DFT results

With PBEsol, we obtain for (Mg, Hf)-codoped w-GaN with Mg on 8.33% and Hf on 8.33% of cation sites ((0001) film at -2% biaxial strain, one quasi-random Ga40Mg4Hf4N48 cell, single domain) (remark: not checked against measurements) a piezoelectric tensor element e33 of 0.85 C/m2, a piezoelectric tensor element e31 of -0.64 C/m2, a piezoelectric tensor element e15 of -0.40 C/m2 and an e31,f of -0.92 C/m2. Calculations on wurtzite AlN doped with 25% B on the cation sites, with the dopants aligned in continuous columns along the c axis (stress-free, Al36B12N48 cell, single domain) with r2SCAN+rVV10 (remark: not checked against measurements) yield a piezoelectric tensor element e33 of 1.20 C/m2, a piezoelectric tensor element e31 of -0.46 C/m2, a piezoelectric tensor element e15 of -0.13 C/m2 and an e31,f of -0.87 C/m2.